Simulation summary

## AlGa₃In₂P₆ (P3m1)
GGA-PBEsol results
cell parameter a: 3.937 Å
lattice parameter c: 19.55 Å

## GeN₂OSi (Cc), H-for-O substitution, 1 out of 6
GGA-PBEsol results
cell parameter a: 9.318 Å
unit-cell parameter b: 5.669 Å
lattice parameter c: 5.007 Å
average distance from the dopant site to its 2 nearest neighbors: 1.784 Å
change in average atomic volume: 1.622 %